DFT results

According to r²SCAN, Sn3Ru12MgSc8 [I4/mmm] has a density of 8.39 g cm⁻³, a formation energy ΔEcp relative to the most competing phases of 24 meV atom⁻¹, a cohesive energy (E_coh) of 5.47 eV atom⁻¹ and a density of states at the Fermi energy of 0.74 per eV per atom.